First-principles data

Task: estimate the PBEsol result for Pb3Hf2TiO9 [Pm, #6] (remark: doubtful).
Answer: electron effective mass 0.32 m_e

Q: What does PBE+D3(BJ) give for InGaS2 [R3m, #160]?
A: The electron effective mass is 0.16 m_e.

Task: estimate the PBE result for scheelite-type NaO4I [I41/a, #88] ((001) biaxial strain, ε = +3%).
Answer: electron effective mass 0.56 m_e

Task: estimate the LDA result for ZrCl4 [P2/c, #13] (-1% [100] uniaxial strain) (remark: doubtful).
Answer: electron effective mass 3.11 m_e

Task: estimate the PBE result for Sn2GeSiO8 [Imm2] (-3.6% biaxial strain in the (001) plane).
Answer: electron effective mass 0.23 m_e

Q: What does GLLB-SC give for cubic PbZrO3?
A: The electron effective mass is 0.34 m_e.

Task: estimate the PBE result for SnSiO4 [Pnc2, #30].
Answer: electron effective mass 0.26 m_e

Q: What does GLLB-SC give for CaZn2P2 [P-3m1, #164] ((11-20) biaxial strain, ε = +1.5%)?
A: The electron effective mass is 0.32 m_e.

Q: What does r²SCAN give for SnSi2O6 [C2, #5] (using the Si2GeO6 cell parameters)?
A: The electron effective mass is 0.54 m_e.

Task: estimate the mBJ result for Na6S5O [P31m, #157] ((0001) biaxial strain, ε = +2.4%).
Answer: electron effective mass 0.42 m_e

Q: What does revPBE+D3(BJ) give for Cd4SeS3 [P-43m, #215]?
A: The electron effective mass is 0.12 m_e.

Q: What does revPBE give for lanarkite-type Pb2MoO5 (+2% [010] uniaxial strain) (remark: doubtful)?
A: The electron effective mass is 1.16 m_e.

Q: What does PBE give for Ge3Si3N8 [R-3m, #166] ((0001) biaxial strain, ε = +1%) (remark: doubtful)?
A: The electron effective mass is 0.32 m_e.

Task: estimate the PW91 result for Ca2HfZrO6 [P4/mmm, #123].
Answer: electron effective mass 0.52 m_e

Task: estimate the r2SCAN+D3(BJ) result for cubic Rb2AgSbCl6 (biaxially strained by +2.4% in the (111) plane, cell otherwise fixed).
Answer: electron effective mass 0.37 m_e

Q: What does PBE give for YAlO3 [R32, #155]?
A: The electron effective mass is 0.47 m_e.

Task: estimate the PBEsol result for ScLaBiFeO6 [R3] (+0.8% biaxial strain in the (0001) plane) (remark: doubtful).
Answer: electron effective mass 3.02 m_e

Task: estimate the PBE result for Al4GeO8 [C2/m, #12].
Answer: electron effective mass 0.42 m_e

Q: What does PBEsol give for In2AlN3 [R3, #146]?
A: The electron effective mass is 0.10 m_e.

Q: What does GLLB-SC give for ilmenite NaSbO3 [R-3, #148]?
A: The electron effective mass is 0.51 m_e.

Task: estimate the WC result for NiZnTi2O6 [R3] (-2% uniaxial strain along [1-100]) (remark: doubtful).
Answer: electron effective mass 2.60 m_e

Q: What does PBEsol give for Li2TaNbO6 [R-3, #148] (8 GPa)?
A: The electron effective mass is 0.64 m_e.

Task: estimate the GLLB-SC result for GeSi3O8 [C2] (-1.5% uniaxial strain along [010], other dimensions held).
Answer: electron effective mass 0.67 m_e

Task: estimate the r²SCAN result for La2Si2O7 [P21/m].
Answer: electron effective mass 0.89 m_e